[mBJ] tetragonal Li3NaCs4Se4 [I-42m, #121]: conduction-band effective mass = 0.73 m_0
[MS0] rhombohedral TaLaCa2O6 [R-3, #148]: conduction-band effective mass = 0.83 m_0
[PBEsol] rhombohedral Al2B3P4Sb [R3m, #160]: conduction-band effective mass = 0.40 m_0
[PBEsol] Ga3AlSbAs3 [Pmm2] (remark: doubtful: the gap is so narrow that the bands may be inverted): conduction-band effective mass = 0.03 m_0
[BEEF-vdW] monoclinic AuKRbP [P21/m, #11]: conduction-band effective mass = 0.41 m_0
[r2SCAN+SOC] cubic RaBa3F8 [Pm-3m, #221]: conduction-band effective mass = 0.50 m_0
[HSE06+D3(BJ)] monoclinic BiSb3S4Te2 [Pm, #6]: conduction-band effective mass = 0.19 m_0
[LDA] CsNaGe2F6 [Pm]: conduction-band effective mass = 0.86 m_0
[GLLB-SC] trigonal HgCdMgSe3 [P3m1, #156]: conduction-band effective mass = 0.08 m_0
[PBEsol] trigonal CsGeO6I [P312, #149]: conduction-band effective mass = 0.61 m_0
[TASK] tetragonal Li2NaRbS2 [P4mm, #99]: conduction-band effective mass = 0.47 m_0
[r2SCAN] K2ThSnS4 [P2/m]: conduction-band effective mass = 0.93 m_0
[TASK] orthorhombic AlGa3BSb5 [Imm2, #44]: conduction-band effective mass = 0.07 m_0
[PBEsol] tetragonal SnAgNaMgS4 [I-4, #82]: conduction-band effective mass = 0.21 m_0
[PBEsol] trigonal PbInScCl6 [P312, #149]: conduction-band effective mass = 3.20 m_0
[PBEsol] rhombohedral MgPbSeTe [R3m, #160]: conduction-band effective mass = 0.22 m_0